First-principles data

Ba6SnO2 (C2/m) by r2SCAN+rVV10 (remark: the magnetic order is undecided) → largest site-resolved magnetic moment 0.04 μ_B, net magnetization 0.05 T, magnitude of the spin polarization at the Fermi level 1 %
MnPt11Ge24 (P2/m) by DFT (PBEsol) → largest site-resolved magnetic moment 2.20 μ_B, net magnetization 0.00 T, magnitude of the spin polarization at the Fermi level 0.00 %, energy change from FM to the most stable non-FM ordering -4 meV per magnetic atom
Mn16O3TeF24 (I222) by r2SCAN+U → largest site-resolved magnetic moment 4.20 μ_B, net magnetization 0.00 T, energy change from FM to the most stable non-FM ordering -25 meV per magnetic atom
Y3NiTe (C2/m) by DFT (r2SCAN) (remark: the magnetic order is undecided) → largest site-resolved magnetic moment 0.13 μ_B, net magnetization 0.07 T, magnitude of the spin polarization at the Fermi level 19 %